Simulation summary

WSTe [R3m], two-dimensional crystal, 3-layer by DFT (LDA) -> cleavage energy Ecl 0.54 J m-2
rutile GeO2 [P42/mnm] by DFT (PBEsol) -> enthalpy of formation -1.79 eV/atom; vs experiment: formation enthalpy -580.2 kJ/mol (crII, 298.15 K)